Simulation summary

crystal  case  functional  remark  result
dissociation of adsorbed CHCCHC into adsorbed CCHCC and H on the Al/Ir-terminated IrAl(110) surface  -  rev-vdW-DF2  this method missed its lab check; a much lower path may exist  activation barrier relative to the adsorbed reactant 1.29 eV
formation of C5H5* and SiH3* from cyclo[CH(SiH3)CHCHCHCH]* on silicon-terminated TiSi(210) (axis convention b < c < a)  -  r2SCAN+rVV10//rev-vdW-DF2  the same calculation in rev-vdW-DF2 missed its lab check  activation barrier relative to the adsorbed reactant 0.46 eV; apparent activation energy relative to the gas-phase reactant -1.31 eV
the reaction MoO* → Mo* + O* on Mo(110) precovered with 10.7 O per nm²  1.12 nm² cell  rev-vdW-DF2  this method missed its lab check on clean surfaces' barriers; the layer rearranges into a higher form than its reference, and a lower one may exist; an adsorbed state may be short-lived; the layer has a lower arrangement that the search missed; the saddle has no imaginary mode on a rigid slab  activation barrier relative to the adsorbed reactant 0.90 eV
reaction Mo(N(CH3)2)4* → Mo(N(CH3)2)3* + N(CH3)2* on Si-terminated tetragonal MoSi2(112) precovered with 15.7 Si per nm²  surface cell area 1.65 nm²  RPBE//rev-vdW-DF2  the surface itself rearranges; the layer rearranges into a lower form than its reference; an adsorbed state may be short-lived; the barrier may be too high, as the path starts above the reactants' lowest state; the search may have missed a lower arrangement of the layer; the layer is metastable  activation barrier relative to the adsorbed reactant 0.58 eV